{"formula": "4H-germanium", "sg": "#194", "case": "under biaxial strain of +1.2% in the (0001) plane", "xc": "Tersoff (force field)", "remark": "without LO-TO splitting", "top optical phonon [cm-1]": 326, "experiment": "unstrained Ge (diamond, Fd-3m): highest zone-centre phonon = 300.7 cm⁻¹ (single crystal, 298 K, Raman scattering)"}
{"formula": "Sr2OCl2", "sg": "#65", "xc": "DFT-PBE", "remark": "doubtful", "hole mass (harmonic mean over directions) [m_e]": 2.210}